First-principles data

Formula; Space group; Case; Method; Remark; Weakest principal silicon-29 hyperfine coupling [MHz]; ²⁹Si principal hyperfine coupling constant (intermediate in magnitude) [MHz]; ²⁹Si A-tensor eigenvalue of greatest magnitude [MHz]
quartz (silica); P3221; C_{Si}–P_{Si} pair, charge 0, spin 1/2, about C1 symmetry, nucleus: Si with 4 O at 1.61 to 1.63 Å, 2.7 Å from the atom with the most spin; HSE06 hybrid DFT; "this charge is never the stable one; the isotropic part lacks core polarization"; -2.83; -3.22; -7.30
beta-silicon nitride; P63/m; P_{N} center, charge +1, spin 1/2, on the N site with 3 Si at a mean 1.73 Å, about C3h symmetry, nucleus: Si with 4 N at 1.73 to 1.76 Å, 3.38 Å from the atom with the most spin, mean of 6 alike; HSE06 hybrid DFT; "this charge is never the stable one; the isotropic part lacks core polarization"; 1.82; 3.23; 3.46
diamond cubic silicon; -; Si_{i} center, charge -1, spin 1/2, about C2v symmetry, nucleus: Si with 5 Si at 2.35 to 2.46 Å, 2.46 Å from the atom with the most spin, mean of 2 alike; HSE06 hybrid DFT; "probably depends on the cell's size; sensitive to the k-mesh; the isotropic part lacks core polarization"; 21.8; 22.8; 24.3
4H-silicon carbide; P63mc; Ti_{Si}–V_{C} pair, 4H polytype, charge -1, spin 1/2, on the hexagonal site of C and the quasi-cubic site of Si, about Cs symmetry, nucleus: Si with 4 C at 1.85 to 1.89 Å, 3.12 Å from the atom with the most spin, mean of 2 alike; HSE06 hybrid DFT; the isotropic part lacks core polarization; -10.0; -10.8; -11.4
hafnon (hafnium silicate); -; H_{i} center, charge 0, spin 1/2, about C2 symmetry, nucleus: Si with 4 O at 1.63 to 1.64 Å, 1.91 Å from the atom with the most spin, mean of 2 alike; HSE06 hybrid DFT; "this charge is never the stable one; the isotropic part lacks core polarization"; 23.2; 27.7; 28.2
sinoite (disilicon dinitride oxide); -; V_{O}–V_{O} pair, charge -1, spin 1/2, about Cs symmetry, nucleus: Si with 1 O at 1.64 Å and 3 N at 1.72 to 1.73 Å, 3.07 Å from the atom with the most spin, mean of 2 alike; HSE06 hybrid DFT; the isotropic part lacks core polarization; -55.7; -55.9; -62.7
zinc-blende SiGe; F-43m; C on Si's site next to a vacancy of Si, an ordered alloy, charge -1, spin 1/2, about Cs symmetry, nucleus: Si with 4 Ge at 2.39 to 2.45 Å, 2.42 Å from the atom with the most spin, mean of 2 alike; HSE06 hybrid DFT; "the ground state is unsure; may be spin-contaminated; the isotropic part lacks core polarization"; -17.7; -19.7; -32.9